Simulation summary

- Li2TaNbO6 in R3, #146, N at the O position (site 1 of 2), 1 of 24 replaced: SevenNet-0 (machine-learned potential) substitution energy 4.86 eV
- Ga4TeSSe2 in P3m1, Br substituting for S, 1 in 4: revPBE+D3 (remark: doubtful: it includes the strain energy of another functional's geometry) substitution energy 0.75 eV
- WMoS3Se in Pm, #6: vdW-DF-cx computed E_g (direct) 1.576 eV
- WMo2SnTe8 in Pm, Sb substituting for Te (site 8 of 8), 1 in 16: r²SCAN+D3(BJ) density of states within about 0.4 eV of the Fermi energy 0.441 states/eV per atom